Calculated properties

Compound	Space group	System	Functional	Remark	Result
oxygen vacancy in amorphous In–Zn–O (In:Zn = 1:1)	-	162-atom supercell, sample 4	HSE06 + transition-state theory with r²SCAN prefactors	a learned potential made the glass; not checked against measurements	log10 of the defect's diffusivity in cm²/s (at 200 °C, Fermi level at the conduction band minimum, with trapping at charge 0) -16.6; log10 of the defect's diffusivity in cm²/s (at 300 °C, Fermi level at the conduction band minimum, with trapping at charge 0) -14.0
defect complex of an oxygen vacancy and an added sulfur atom near the a-SiO2/a-InGaZnO4 heterointerface	-	5.6 Å deep in a-SiO2, measured from interface 1	DFT-r2SCAN	one site in one model; includes a wider rearrangement of the stack; the same calculation in HSE06 missed its lab check	transition level above valence band of amorphous InGaZnO4 (+2/+1) 0.11 eV
hydroxylated hexagonal La2O3(0001) at a coverage of 10.0 OH per nm²	-	band of the O-H stretch of OH bonded to two La (one mode per cell) at the reacting site after the step O-H* + HfCl4 → O-HfCl3* + HCl, 1.2 nm² per periodic cell	DFT-PBEsol	such values missed their lab check in r2SCAN+rVV10; one of several forms of this termination; the product may have lower forms	harmonic wavenumber 3720 cm-1
amorphous InGaZnO_x (In/Ga/Zn molar ratio 1/3/2)	-	Zn atom (bonded to 4 O and 1 H; to 5 O without the defect; 1.85 Å from the defect) at an O vacancy with one H 3.9 Å away (charge -1; as H on metal; the missing O was bonded to 1 Ga and 3 Zn; the metals nearest to the vacant site are Ga at 1.6 Å, Zn at 1.6 Å, Ga at 2.0 Å, Ga at 3.2 Å and Ga at 3.3 Å)	LAK on r²SCAN geometries	such values missed their lab check; a learned potential made the glass; it may ionize in a larger cell; metals trap two of the electrons, and in HSE06 such forms are almost never as stable as charge +1	quadrupole coupling C_Q of ⁶⁷Zn -27.4 MHz
N-terminated (10-11) surface of epsilon-phase TaN containing one I-on-Ta point defect at a depth of 3.3 Å	-	-	rev-vdW-DF2	this method missed its lab check on pure metals	substitution energy (I taken from gaseous HI minus ½ H2, Ta returned to solid Ta) 7.25 eV
monoclinic HfO2(-111) fluorinated to 18.3 F atoms/nm²	-	C atom (in CH3Al; bonded to 3 H and Al) of reacted AlHMe2 (split into CH3Al (on F) and CH4 (with no bond to the surface)), adsorption density 0.76 nm⁻²	PBEsol ΔSCF on r²SCAN+rVV10 geometries	not checked against measurements; the surface is metastable, as it has a lower form; other products may be lower	core-level C 1s binding-energy shift (relative to C bonded to 3 H and Al in gaseous AlHMe2) 1.05 eV
additional molybdenum atom in the amorphous Al2SiO5 matrix	-	charge state q = 0, lowest-energy site per supercell, averaged over supercells	DFT-r2SCAN	a learned potential made the glass	Bader charge of Mo 1.42 e; net spin moment 3 μB
initially bare CoSi2(111), ending in a Si-Co-Si trilayer, after adsorbing 3.6 N per nm²	-	reaction N(g) → N(surface), 1.10 nm² cell	RPBE//r²SCAN+rVV10	not checked against measurements; a rebuilt layer, which a real surface needn't reach; this coverage is unstable against its neighbours, or a lower structure was missed	mean reaction energy (from zero up to this coverage) -4.91 eV
AuCu3-type Sn3Y	-	-	RPBE + Boltzmann transport	the same calculation in r2SCAN missed its lab check; the phonons aren't converged	phonon-limited resistivity at 295 K 26.0 μΩ cm; phonon-limited resistivity at 373 K 33.0 μΩ cm
hydroxylated α-Al2O3(0001) termination with 15.3 μ-OH/nm²	-	C atom (in C8H17Cu2N2; bonded to 3 H and C; C-C 1.51 Å) of the adsorbed product of the step O-H* + [Cu(iPr-amd)]2 → O-Cu2(iPr-amd)* + HiPr-amd (iPr-amd = N,N'-diisopropylacetamidinato), adsorption density 0.73 nm⁻²	PBEsol ΔSCF on r²SCAN+rVV10 geometries	not checked against measurements; the product may have lower forms	core-level C 1s binding-energy shift (relative to C bonded to 3 H and C in gaseous [Cu(iPr-amd)]2, C-C 1.53 Å) -0.10 eV
polar Pca2₁ phase of Hf0.5Zr0.5O2 with 6.25 cat.% Na and compensating vacancies on 4.69% of O sites	-	σ = 0, single SQS configuration, Hf15Zr15Na2O61	DFT-PBEsol	linear only in small fields	mean static permittivity (at fixed strain) 27.0; static permittivity along the long axis a (at fixed strain) 22.0; static permittivity along b (at fixed strain) 25.4; static permittivity along the polar axis c (at fixed strain) 33.5
pristine Mo(110) slab	-	band of the antisymmetric deformation of CH3 bonded to In and Mo (the higher in wavenumber of 2 such; one mode per cell) at the reacting site after the step InMe3 → InMe2* + Me*, 1.1 nm² per periodic cell	r²SCAN+rVV10	not checked against measurements; the product may have lower forms	infrared intensity (per cell, field normal to the surface) 4.1 km/mol
Si substituting for C near the SiO2/4H-SiC interfaces on the (0001) and (000-1) faces, model 3	-	6.4 Å into the 4H-SiC from interface 1, the Si face, (0001), of 4H-SiC against SiO2, at a site bonded to 4 Si, Fermi level at the VBM of 4H-SiC, against Si and graphite	DFT-r2SCAN	one site in one model; not checked against measurements	formation energy (charge +2) 4.35 eV; formation energy (charge +1) 4.09 eV; formation energy (charge 0) 4.21 eV
quartz-type GeO2	-	N_O-Al_Ge pair, global-minimum configuration found for each charge state	DFT-r2SCAN	the pair may not be bound; not checked against measurements	relaxation volume (charge -1, Fermi level at the valence band top) 4.8 Å³; relaxation volume (charge -1, Fermi level at the conduction band bottom) -1.9 Å³
amorphous indium gallium oxide with an atomic In:Ga ratio of 3:1	-	O atom (bonded to 2 In and 1 Ga; 3.91 Å from the defect) at interstitial H (charge -1; as H on metal; nearest metals In at 1.8 Å, In at 2.1 Å, In at 2.8 Å, In at 2.9 Å and In at 3.5 Å)	LAK on r²SCAN geometries	such values missed their lab check; a learned potential made the glass; usually not the lowest form at this charge	quadrupole coupling C_Q of ¹⁷O 5.09 MHz
amorphous In-Ga-Zn oxide (In:Ga:Zn = 2:1:1)	-	O atom (bonded to 2 In and 2 Zn; 2.90 Å from the defect) at an O vacancy (charge 0; the missing O was bonded to 2 In, 1 Ga and 1 Zn; nearest metals Ga at 2.2 Å, Zn at 2.2 Å, In at 2.3 Å, In at 2.6 Å and In at 3.0 Å)	DFT-r2SCAN	such values missed their lab check; a learned potential made the glass; includes a lasting rearrangement of the glass	quadrupole coupling C_Q of ¹⁷O -1.17 MHz; field-gradient asymmetry η 0.76
ZrSi2	Cmcm, No. 63	Li impurity, rich limits from the elemental reference phases or the onset of spontaneous vacancy formation, neglecting secondary compound phases	RPBE on r²SCAN geometries	not checked against measurements	equilibrium activation energy of diffusion as an interstitial, from its most stable site (Zr-rich) 3.33 eV; equilibrium activation energy of diffusion as an interstitial, from its most stable site (Si-rich) 2.50 eV
OsAl	Pm-3m	free-standing 0.48 nm diameter [100] nanowire, 4 atoms per repeat, as Al2Os2	DFT-r2SCAN	not checked against measurements	excess energy over the bulk crystal (0 K) 2.158 eV/atom; excess energy per nominal surface area (0 K) 3.07 J/m²
amorphous InGaZnO_x (In/Ga/Zn molar ratio 2/1/3)	-	O atom (bonded to 1 In and 3 Zn; 3.21 Å from the defect) at an O vacancy (charge 0; the missing O was bonded to 2 In and 2 Zn; nearest metals In at 1.6 Å, Zn at 1.8 Å, In at 2.3 Å, Zn at 2.5 Å and Zn at 3.4 Å)	DFT-r2SCAN	such values missed their lab check; a learned potential made the glass; the sign means little, as η is near 1	quadrupole coupling C_Q of ¹⁷O -1.87 MHz; field-gradient asymmetry η 0.93
Bi3SbTe6	R-3m, No. 166	P_i, ordered compound, μi set to the pure elements	DFT-HSE06	a lower state may be missing; not checked against measurements	formation energy with Fermi level in mid gap 1.98 eV; most stable charge with Fermi level in mid gap 3 e; formation energy with Fermi level at valence band top (charge +3) 0.90 eV; formation energy with Fermi level at valence band top (charge -1) 2.45 eV
HfZrO4	Pc	N on O's site next to Sc on Hf's site, polar orthorhombic phase, Hf and Zr in alternate (001) planes, charge +3, at a 3-fold site of O, C1 symmetry, local vibrational mode: the highest of 2	DFT-r2SCAN	its lab check passed, but had no case like this	isotope shift of the harmonic wavenumber (¹⁵N in place of ¹⁴N at the defect's N) -22.9 cm-1
wurtzite GaN	-	Mg_Ga-F_N pair, charge 0, spin 1/2, about C1 symmetry, nucleus: F with 1 Mg at 1.99 Å and 2 Ga at 2.02 to 2.03 Å, part of the defect, 2.69 Å from the atom with the most spin	DD-PBE0 on HSE06 geometries	this charge is never the stable one	isotropic ¹⁹F hyperfine coupling a 1199 MHz; axial ¹⁹F hyperfine coupling b (A∥ = a + 2b) 91.4 MHz; net spin on the atom (in its Voronoi cell) 0.126 electrons
reaction HfCl4(g) + 5/2 SiHCl3(g) + 3/2 H2(g) → HfSi(s) + 3/2 SiCl4(g) + 11/2 HCl(g)	-	-	optB88-vdW//rev-vdW-DF2	this method missed its lab check, putting depositions too far uphill	electronic reaction energy 5.55 eV; reaction free energy with each gas at 1 bar (200 °C) 4.44 eV; reaction free energy with each gas at 1 bar (300 °C) 4.21 eV; reaction free energy with each gas at 1 bar (400 °C) 3.99 eV
anatase (TiO2)	-	H_i-Y_Ti pair, charge +1, spin 1/2, about Cs symmetry, nucleus: Ti with 6 O at 1.82 to 2.13 Å, 2.13 Å from the atom with the most spin	r²SCAN on HSE06 geometries	a lower, rearranged state exists	quadrupole coupling eQVzz/h of ⁴⁷Ti 27.0 MHz; net spin on the atom (in its Voronoi cell) -0.021 electrons